asymmetric 27.8° grain boundary (2 -8 7)/(-10 4 1) (Σ13) in fcc Rh | r2SCAN meta-GGA | largest interstitial site radius, center to nearest nucleus: 2.17 Å
Σ17[001](410) symmetric tilt GB in BCC W | r2SCAN meta-GGA | distance from the centre of the largest interstitial void to the nearest atomic nucleus: 2.31 Å
Σ73 (661)[1-10] symmetric tilt grain boundary in fcc Cu | r2SCAN meta-GGA | distance from the centre of the largest interstitial void to the nearest atomic nucleus: 1.95 Å
Σ21 (541)[-111] symmetric tilt grain boundary in CsCl-type NiAl | r2SCAN meta-GGA | distance from the centre of the largest interstitial void to the nearest atomic nucleus: 1.87 Å